First-principles data

- BaSrTiO4 in I4mm, (100) surface, 9.8 Å film: revPBE E_vac − E_CBM 1.8 eV
- cubic Y4P2S3 in P-43m: PBE formation energy per atom -1.4 eV atom⁻¹
- orthorhombic YScN2 in Pmmn, neutral O interstitial, 32 atoms per supercell, pure elements as reference: PBE (remark: doubtful: it includes the strain energy of another functional's geometry) E_form 0.3 eV
- tetragonal TaNbAs2O10 in P4mm: LDA (remark: doubtful) hole effective mass mh* harmonically averaged over directions 3.211 m_e
- ScTaCo2 in P4/mmm: r²SCAN electronic density of states near the Fermi level (within about 0.4 eV) 0.504 states/eV per atom, spin polarisation near the Fermi level 70.70 %, largest on-site spin moment 1.398 μB
- Cs2InBiBr4Cl2 in I4/mmm: PBE formation energy per atom -1.4 eV atom⁻¹
- cubic VNiSi in F-43m: optB86b-vdW theoretical Eg 0.0 eV
- orthorhombic HfTiGe2Si2 in F222: PBE (remark: doubtful: it includes the strain energy of another functional's geometry) formation energy per atom -0.4 eV atom⁻¹